Simulation summary

- Dy/F co-substituted anatase TiO₂ with 1 Dy on the Ti sublattice and 1 F on the O sublattice per 8 f.u., lowest arrangement found, stress-free, space group Cm, the ideal anatase cell's axes a ≤ b: PBEsol on r2SCAN+rVV10 geometries (remark: not checked against measurements; the anatase cell is probably only metastable) site-averaged aa component of the Ti Born effective charge tensor 6.06 e, bb component of the Born effective charge tensor averaged over Ti sites 6.46 e, mean Z*_cc(Ti) 5.54 e, site-averaged aa component of the Dy Born effective charge tensor 3.54 e, bb component of the Born effective charge tensor averaged over Dy sites 4.28 e, mean Z*_cc(Dy) 4.32 e
- anatase-phase TiO₂ with 2 Ga substituted for Ti and 1 O atom removed in a cell of 16 formula units, lowest arrangement found, stress-free, space group P2/m, the ideal anatase cell's axes a ≤ b: PBEsol on r2SCAN+rVV10 geometries (remark: not checked against measurements; its symmetry isn't settled) site-averaged aa component of the Ti Born effective charge tensor 6.30 e, bb component of the Born effective charge tensor averaged over Ti sites 6.04 e, mean Z*_cc(Ti) 5.53 e, site-averaged aa component of the Ga Born effective charge tensor 4.11 e, bb component of the Born effective charge tensor averaged over Ga sites 2.80 e, mean Z*_cc(Ga) 3.80 e
- (Y + Ta)-doped rutile TiO₂ (16-f.u. cell, Ti sites substituted with 1 Y and 1 Ta), lowest arrangement found, stress-free, space group Cm, the ideal rutile cell's axes a ≤ b: PBEsol on r2SCAN+rVV10 geometries (remark: not checked against measurements; the rutile cell can't hold a distortion that may lower it) site-averaged aa component of the Ti Born effective charge tensor 6.14 e, bb component of the Born effective charge tensor averaged over Ti sites 6.14 e, mean Z*_cc(Ti) 7.35 e, site-averaged aa component of the Y Born effective charge tensor 4.43 e, bb component of the Born effective charge tensor averaged over Y sites 4.43 e, mean Z*_cc(Y) 4.95 e
- anatase TiO2, (100) film at -3% biaxial strain, space group Imma, the ideal anatase cell's axes: PBEsol on r2SCAN+rVV10 geometries (remark: not checked against measurements; its symmetry isn't settled) site-averaged aa component of the Ti Born effective charge tensor 6.19 e, bb component of the Born effective charge tensor averaged over Ti sites 6.92 e, mean Z*_cc(Ti) 5.62 e, site-averaged aa component of the O Born effective charge tensor -3.09 e, bb component of the Born effective charge tensor averaged over O sites -3.46 e, mean Z*_cc(O) -2.81 e
- Ca-deficient perovskite CaTiO₃ with 1 Ca-site vacancy and 2 Ca-site Y per 8 f.u., lowest arrangement found, stress-free, space group Pm, pseudocubic axes a ≤ b ≤ c: PBEsol on r2SCAN+rVV10 geometries (remark: not checked against measurements) site-averaged aa component of the Ti Born effective charge tensor 6.42 e, bb component of the Born effective charge tensor averaged over Ti sites 6.79 e, mean Z*_cc(Ti) 6.49 e, site-averaged aa component of the O Born effective charge tensor -2.96 e, bb component of the Born effective charge tensor averaged over O sites -3.07 e, mean Z*_cc(O) -3.01 e
- anatase-type TiO₂ with Ti-site co-doping by 1 Zn and 1 W per 8 formula units, lowest arrangement found, stress-free, space group P-42m, the ideal anatase cell's axes a ≤ b: PBEsol on r2SCAN+rVV10 geometries (remark: not checked against measurements) site-averaged aa component of the Ti Born effective charge tensor 6.61 e, bb component of the Born effective charge tensor averaged over Ti sites 6.61 e, mean Z*_cc(Ti) 5.47 e, site-averaged aa component of the Zn Born effective charge tensor 2.90 e, bb component of the Born effective charge tensor averaged over Zn sites 2.90 e, mean Z*_cc(Zn) 2.78 e
- perovskite SrTiO₃/LaScO₃ (111) superlattice, 3 and 1 cation planes in turn, stress-free, space group P1, pseudocubic axes a ≤ b ≤ c: PBEsol on r2SCAN+rVV10 geometries (remark: not checked against measurements; its symmetry isn't settled) site-averaged aa component of the Ti Born effective charge tensor 6.46 e, bb component of the Born effective charge tensor averaged over Ti sites 6.52 e, mean Z*_cc(Ti) 6.40 e, site-averaged aa component of the Sc Born effective charge tensor 4.90 e, bb component of the Born effective charge tensor averaged over Sc sites 4.85 e, mean Z*_cc(Sc) 4.93 e
- perovskite SrTiO₃ with 1 Sr replaced by La and 1 Ti by Al in a supercell of 4 formula units, lowest arrangement found, (001) film at +2% biaxial strain, space group P1, pseudocubic axes a ≤ b: PBEsol on r2SCAN+rVV10 geometries (remark: not checked against measurements; for one orientation of the dopants) site-averaged aa component of the Ti Born effective charge tensor 6.22 e, bb component of the Born effective charge tensor averaged over Ti sites 6.23 e, mean Z*_cc(Ti) 6.63 e, site-averaged aa component of the Al Born effective charge tensor 3.91 e, bb component of the Born effective charge tensor averaged over Al sites 3.93 e, mean Z*_cc(Al) 3.98 e
- anatase cell of 16 TiO₂ units with gallium replacing 1 of the titanium atoms and 1 H in the interstices, lowest arrangement found, stress-free, space group P1, the ideal anatase cell's axes a ≤ b: PBEsol on r2SCAN+rVV10 geometries (remark: not checked against measurements) site-averaged aa component of the Ti Born effective charge tensor 6.48 e, bb component of the Born effective charge tensor averaged over Ti sites 6.33 e, mean Z*_cc(Ti) 5.56 e, site-averaged aa component of the Ga Born effective charge tensor 4.00 e, bb component of the Born effective charge tensor averaged over Ga sites 3.62 e, mean Z*_cc(Ga) 3.91 e
- rutile TiO2 with 2 La for Ti and 1 O vacancy in 8 formula units, lowest arrangement found, (110) film clamped to the lattice of SnO2, space group P1, the ideal rutile cell's axes a ≤ b: PBEsol on r2SCAN+rVV10 geometries (remark: not checked against measurements; the rutile cell is probably only metastable; the rutile cell is partly reconstructed; for one orientation of the dopants) site-averaged aa component of the Ti Born effective charge tensor 4.63 e, bb component of the Born effective charge tensor averaged over Ti sites 4.78 e, mean Z*_cc(Ti) 5.21 e, site-averaged aa component of the La Born effective charge tensor 4.24 e, bb component of the Born effective charge tensor averaged over La sites 4.33 e, mean Z*_cc(La) 4.75 e
- Sr₂TiO₄:La,Sc (RP structure, 2 La_Sr and 2 Sc_Ti per 4 f.u.), lowest arrangement found, stress-free, space group Pc, the ideal Ruddlesden-Popper cell's axes a ≤ b: PBEsol on r2SCAN+rVV10 geometries (remark: not checked against measurements) site-averaged aa component of the Ti Born effective charge tensor 5.92 e, bb component of the Born effective charge tensor averaged over Ti sites 5.92 e, mean Z*_cc(Ti) 4.88 e, site-averaged aa component of the Sc Born effective charge tensor 4.85 e, bb component of the Born effective charge tensor averaged over Sc sites 4.85 e, mean Z*_cc(Sc) 3.78 e
- Ba-doped SrTiO₃ perovskite (3 Ba replacing Sr per 4 f.u.), lowest arrangement found, (001) film at -2% biaxial strain, space group P4mm, pseudocubic axes a ≤ b: PBEsol on r2SCAN+rVV10 geometries (remark: not checked against measurements; for one orientation of the dopants) site-averaged aa component of the Ti Born effective charge tensor 7.03 e, bb component of the Born effective charge tensor averaged over Ti sites 7.03 e, mean Z*_cc(Ti) 5.34 e, site-averaged aa component of the O Born effective charge tensor -3.25 e, bb component of the Born effective charge tensor averaged over O sites -3.25 e, mean Z*_cc(O) -2.72 e
- (Al, F) co-doped rutile TiO₂ with 1 Al replacing Ti and 1 F replacing O in 16 formula units, lowest arrangement found, stress-free, space group Cm, the ideal rutile cell's axes a ≤ b: PBEsol on r2SCAN+rVV10 geometries (remark: not checked against measurements) site-averaged aa component of the Ti Born effective charge tensor 5.97 e, bb component of the Born effective charge tensor averaged over Ti sites 5.97 e, mean Z*_cc(Ti) 7.38 e, site-averaged aa component of the Al Born effective charge tensor 3.78 e, bb component of the Born effective charge tensor averaged over Al sites 3.78 e, mean Z*_cc(Al) 3.79 e
- anatase TiO₂ with 1 Ti replaced by C in a supercell of 8 formula units, stress-free, space group P1, the ideal anatase cell's axes a ≤ b: PBEsol on r2SCAN+rVV10 geometries (remark: not checked against measurements) site-averaged aa component of the Ti Born effective charge tensor 6.21 e, bb component of the Born effective charge tensor averaged over Ti sites 5.53 e, mean Z*_cc(Ti) 5.30 e, site-averaged aa component of the C Born effective charge tensor 1.94 e, bb component of the Born effective charge tensor averaged over C sites 2.95 e, mean Z*_cc(C) 3.08 e
- anatase cell of 8 TiO₂ units with gallium replacing 2 of the titanium atoms and 2 Li in the interstices, lowest arrangement found, stress-free, space group P-1, the ideal anatase cell's axes a ≤ b: PBEsol on r2SCAN+rVV10 geometries (remark: not checked against measurements) site-averaged aa component of the Ti Born effective charge tensor 6.33 e, bb component of the Born effective charge tensor averaged over Ti sites 5.91 e, mean Z*_cc(Ti) 5.29 e, site-averaged aa component of the Ga Born effective charge tensor 3.80 e, bb component of the Born effective charge tensor averaged over Ga sites 4.00 e, mean Z*_cc(Ga) 3.76 e
- perovskite SrTiO₃/CaHfO₃ (111) superlattice, 2 and 2 cation planes in turn, stress-free, space group R3, pseudocubic axes a ≤ b ≤ c: PBEsol on r2SCAN+rVV10 geometries (remark: not checked against measurements) site-averaged aa component of the Ti Born effective charge tensor 6.05 e, bb component of the Born effective charge tensor averaged over Ti sites 6.06 e, mean Z*_cc(Ti) 6.06 e, site-averaged aa component of the Hf Born effective charge tensor 6.00 e, bb component of the Born effective charge tensor averaged over Hf sites 6.00 e, mean Z*_cc(Hf) 6.00 e
- Zr-doped SrTiO₃ perovskite (6 Zr replacing Ti per 8 f.u.), one quasi-random cell, stress-free, space group P21, pseudocubic axes a ≤ b ≤ c: PBEsol on r2SCAN+rVV10 geometries (remark: not checked against measurements) site-averaged aa component of the Ti Born effective charge tensor 6.13 e, bb component of the Born effective charge tensor averaged over Ti sites 6.19 e, mean Z*_cc(Ti) 5.48 e, site-averaged aa component of the O Born effective charge tensor -2.88 e, bb component of the Born effective charge tensor averaged over O sites -2.89 e, mean Z*_cc(O) -2.77 e
- rutile TiO2 with 1 Zn for Ti and 1 O vacancy in 12 formula units, lowest arrangement found, stress-free, space group Pm, the ideal rutile cell's axes a ≤ b: PBEsol on r2SCAN+rVV10 geometries (remark: not checked against measurements) site-averaged aa component of the Ti Born effective charge tensor 5.79 e, bb component of the Born effective charge tensor averaged over Ti sites 5.79 e, mean Z*_cc(Ti) 6.96 e, site-averaged aa component of the Zn Born effective charge tensor 2.48 e, bb component of the Born effective charge tensor averaged over Zn sites 2.48 e, mean Z*_cc(Zn) 2.35 e
- perovskite CaTiO3 with 3 Hf for Ti in 8 formula units, one quasi-random cell, stress-free, space group P1, pseudocubic axes a ≤ b ≤ c: PBEsol on r2SCAN+rVV10 geometries (remark: not checked against measurements) site-averaged aa component of the Ti Born effective charge tensor 6.36 e, bb component of the Born effective charge tensor averaged over Ti sites 6.04 e, mean Z*_cc(Ti) 6.32 e, site-averaged aa component of the O Born effective charge tensor -2.85 e, bb component of the Born effective charge tensor averaged over O sites -2.87 e, mean Z*_cc(O) -2.87 e
- anatase TiO2 with 1 Nd for Ti and 1 Ta for Ti in 8 formula units, lowest arrangement found, stress-free, space group P1, the ideal anatase cell's axes a ≤ b: PBEsol on r2SCAN+rVV10 geometries (remark: not checked against measurements) site-averaged aa component of the Ti Born effective charge tensor 6.12 e, bb component of the Born effective charge tensor averaged over Ti sites 6.14 e, mean Z*_cc(Ti) 5.17 e, site-averaged aa component of the Nd Born effective charge tensor 3.82 e, bb component of the Born effective charge tensor averaged over Nd sites 4.19 e, mean Z*_cc(Nd) 4.50 e
- anatase-type TiO₂ with Ti-site co-doping by 1 Be and 2 Sb per 8 formula units, lowest arrangement found, stress-free, space group P1, the ideal anatase cell's axes a ≤ b: PBEsol on r2SCAN+rVV10 geometries (remark: not checked against measurements) site-averaged aa component of the Ti Born effective charge tensor 5.43 e, bb component of the Born effective charge tensor averaged over Ti sites 5.57 e, mean Z*_cc(Ti) 5.05 e, site-averaged aa component of the Sb Born effective charge tensor 5.76 e, bb component of the Born effective charge tensor averaged over Sb sites 5.62 e, mean Z*_cc(Sb) 4.99 e
- Zr-doped SrTiO₃ perovskite (1 Zr replacing Ti per 4 f.u.), (110) film at 0% biaxial strain, space group P1, pseudocubic axes a ≤ b: PBEsol on r2SCAN+rVV10 geometries (remark: not checked against measurements; for one orientation of the dopants) site-averaged aa component of the Ti Born effective charge tensor 6.54 e, bb component of the Born effective charge tensor averaged over Ti sites 6.54 e, mean Z*_cc(Ti) 6.43 e, site-averaged aa component of the O Born effective charge tensor -3.01 e, bb component of the Born effective charge tensor averaged over O sites -3.02 e, mean Z*_cc(O) -3.02 e
- rutile TiO2 with 2 In for Ti and 1 Mo for Ti in 8 formula units, lowest arrangement found, stress-free, space group Imm2, the ideal rutile cell's axes a ≤ b: PBEsol on r2SCAN+rVV10 geometries (remark: not checked against measurements) site-averaged aa component of the Ti Born effective charge tensor 5.37 e, bb component of the Born effective charge tensor averaged over Ti sites 5.37 e, mean Z*_cc(Ti) 6.41 e, site-averaged aa component of the Mo Born effective charge tensor 5.79 e, bb component of the Born effective charge tensor averaged over Mo sites 5.79 e, mean Z*_cc(Mo) 6.46 e
- perovskite SrTiO₃ with 1 Zn and 2 Nb both substituting for Ti per 4 formula units, lowest arrangement found, stress-free, space group P1, pseudocubic axes a ≤ b ≤ c: PBEsol on r2SCAN+rVV10 geometries (remark: not checked against measurements) site-averaged aa component of the Ti Born effective charge tensor 6.78 e, bb component of the Born effective charge tensor averaged over Ti sites 6.62 e, mean Z*_cc(Ti) 6.49 e, site-averaged aa component of the Zn Born effective charge tensor 2.96 e, bb component of the Born effective charge tensor averaged over Zn sites 2.94 e, mean Z*_cc(Zn) 2.95 e